Within r2SCAN, MgTa3Fe8 in P3m1 is found to have a Fermi-level density of states g(EF) in the presence of SOC of 0.69 per eV per atom and an atomization energy per atom with SOC of 5.12 eV per atom.

Ti2Rh2In3 in R-3m was studied in r2SCAN, where its unscreened Drude plasma energy equals 3.10 eV, its lowest of the three principal unscreened plasma energies equals 2.45 eV, its lowest plasmon excitation energy equals 13.14 eV, its solar energy absorption of an opaque layer equals 48 %, its daylight transmission at 10 nm thickness equals 26 % and its width of the photon-energy range with hyperbolic dispersion equals 0.00 eV.

LaRhTe in F-43m was studied in r2SCAN+rVV10, where its bandgap pressure coefficient αP equals 0.5 meV/GPa, its calculated volume deformation potential of the band gap aV equals -0.05 eV and its bulk modulus under hydrostatic loading equals 96.7 GPa.

Within r2SCAN, BaGa2Ge2 in Cmcm is found to have a DOS at the Fermi level of 0.11 per eV per atom.